First-principles data

Crystal & Space group & Functional & Remark & ΔE$_{mix}$ vs. C222 TiSi$_2$O$_6$ and C222 TiC$_2$O$_6$ [meV atom⁻¹] \\
\hline
TiSiCO6 & P2 & rSCAN & doubtful: it includes the strain energy of another functional's geometry & -1.551 \\